{"compound": "amorphous HfO2 with 6.7 OH per nm²", "system": "reaction O-H* + GaCl3 → O-GaCl2* + HCl at a full inhibitor layer of (dimethylamino)trimethylsilane (bound by SiMe3(NMe2) + H* → SiC3H9* + C2H7N; 2.5 per nm²), 1.19 nm² cell, gas at 10 Pa", "method": "transition-state theory on rev-vdW-DF2//r²SCAN+rVV10", "remark": "not checked against measurements; from a constrained structure, not a true saddle; one patch of a glass that a learned potential made; the top may be a constrained point on the way into the layer; with estimated vibrations", "log10(net TOF / s⁻¹) at 150 °C, without competing reactions": -3.9, "log10(net TOF / s⁻¹) at 250 °C, without competing reactions": -0.8, "log10(net TOF / s⁻¹) at 350 °C, without competing reactions": -0.3}
{"compound": "bare Cu(111) surface", "system": "reaction AlMe2(OiPr) → AlMe(OiPr)* + Me* (AlMe2(OiPr) = isopropoxodimethylaluminium) at a full inhibitor layer of acetylacetone (enol) (bound by Hacac → C5H7O2* + ½ H2; 2.7 per nm²), 1.48 nm² supercell, gas pressure 10 Pa", "method": "transition-state theory on rev-vdW-DF2//r²SCAN+rVV10", "remark": "not checked against measurements; from a constrained structure, not a true saddle; the inhibitors move aside, over an unknown barrier; the top may be a constrained point on the way into the layer; with estimated vibrations", "log10 of the first-order rate constant for reaction of the adsorbed species, in s⁻¹, at 250 °C": 1.1}
{"compound": "β-Si3N4(0001) with 6.0 OH and 6.0 NH per nm², carrying the product of O-H* + Mo(NtBu)2(NMe2)2 → O-Mo(NtBu)2(NMe2)* + HNMe2", "system": "H2 adsorbed, 1.50 nm² cell, gas at 10 Pa", "method": "transition-state theory on HSE06-D3(BJ)//r²SCAN+rVV10", "remark": "not checked against measurements; the precursor's own reaction is doubtful; the slab has a lower form", "log10 θ_mol,eq (fractional, non-reactive) at 250 °C": -7.1}
{"compound": "bare W(110) surface", "system": "reaction AlCl3 → AlCl2* + Cl* at a full inhibitor layer of butanethiol (bound by BuSH → C4H9S* + ½ H2; 6.1 per nm²), A = 1.48 nm² per cell", "method": "optB88-vdW//r²SCAN+rVV10", "remark": "not checked against measurements; the inhibitors move aside, over an unknown barrier; the top may be a constrained point on the way into the layer", "apparent activation energy relative to the separated reactants [eV]": 2.53}
{"compound": "amorphous SiO2 with 4.1 OH/nm²", "system": "reaction O-H* + Ru(EtCp)2 → O-Ru(EtCp)* + EtCpH (Ru(EtCp)2 = bis(ethylcyclopentadienyl)ruthenium) at a full inhibitor layer of (dimethylamino)dimethyl(octyl)silane (bound by SiMe2(nOct)(NMe2) + H* → SiC10H23* + C2H7N; 2.8 per nm²), 1.45 nm² supercell, gas pressure 10 Pa", "method": "transition-state theory on rev-vdW-DF2//r²SCAN+rVV10", "remark": "not checked against measurements; from a constrained structure, not a true saddle; one patch of a glass that a learned potential made; the final products' energy is unknown; the slab has a lower form; with estimated vibrations", "log10(net TOF / s⁻¹) at 150 °C, without competing reactions": -85.8, "log10(net TOF / s⁻¹) at 250 °C, without competing reactions": -70.0, "log10(net TOF / s⁻¹) at 350 °C, without competing reactions": -59.3}
{"compound": "bare Ru(0001) surface", "system": "bis(cyclopentadienyl)dimethylhafnium adsorbed on a full inhibitor layer of (dimethylamino)trimethylsilane (bound by SiMe3(NMe2) → SiC5H14N* + ½ H2; 1.9 per nm²), less one molecule per cell,, A = 1.57 nm² per cell", "method": "transition-state theory on r²SCAN+rVV10", "remark": "not checked against measurements; the inhibitors move aside, over an unknown barrier; with estimated vibrations", "Arrhenius desorption activation energy of the intact molecule at 250 °C [eV]": 1.87, "log10(A_des / s⁻¹) for molecular desorption at 250 °C": 20.3, "log10 of the rate coefficient for molecular desorption in s⁻¹ at 150 °C": -1.9, "log10 of the rate coefficient for molecular desorption in s⁻¹ at 250 °C": 2.4, "log10 of the rate coefficient for molecular desorption in s⁻¹ at 350 °C": 5.2}
{"compound": "bare TiN(100)", "system": "Co(CO)3(NO) adsorbed on a full inhibitor layer of butanethiol (bound by BuSH → C4H9S* + ½ H2; 5.6 per nm²), less one molecule per cell,, 1.78 nm² cell", "method": "r²SCAN+rVV10", "remark": "its electronic state is in doubt; the reference layer relaxed to a lower form", "closest approach of the molecule's O to any inhibitor H atom [Å]": 2.55, "Co height of the precursor above the pristine layer's top heavy atom [Å]": 2.2, "q_Bader of the adsorbed molecule [e]": -0.01}
{"compound": "amorphous Al2O3 with 7.2 F per nm²", "system": "reaction F* + Hf(MeCp)2Me(OMe) → OMe* + Hf(MeCp)2MeF (Hf(MeCp)2Me(OMe) = methoxo(methyl)bis(methylcyclopentadienyl)hafnium), 2.22 nm² cell, gas at 10 Pa", "method": "transition-state theory on optB88-vdW//r²SCAN+rVV10", "remark": "r2SCAN+rVV10 missed its lab check on sticking probabilities; a higher saddle may lie on the way; one patch of a glass that a learned potential made; the slab has a lower form", "Arrhenius activation energy at 250 °C, relative to the adsorbed state [eV]": 1.24, "log10 of the first-order rate constant for reaction of the adsorbed species, in s⁻¹, at 250 °C": 0.2, "common logarithm of the rate coefficient for the reverse process (per second) at 250 °C": 7.2, "log10 of the reaction probability at 250 °C": -0.2}